With PBEsol on HSE06 geometries, we obtain for a N interstitial in wurtzite aluminium nitride in P6₃mc (charge -2, spin 1/2, about Cs symmetry, nucleus: Al with 4 N at 1.77 to 1.90 Å, 3.1 Å from the atom with the most spin) (remark: this charge is never the stable one; the sign means little, as η is near 1) a ²⁷Al nuclear quadrupole coupling constant (NQCC) of -10.6 MHz.
Calculations on Cr on Al's site in α-Al2O3 in R-3c (charge 0, spin 3/2, about C3 symmetry, nucleus: Al with 6 O at 1.84 to 1.98 Å, 3.26 Å from the atom with the most spin, mean of 3 alike) with PBEsol on HSE06 geometries yield a ²⁷Al nuclear quadrupole coupling constant (NQCC) of 2.08 MHz and an integrated spin magnetization in the atom's Voronoi volume of 0.003 electrons.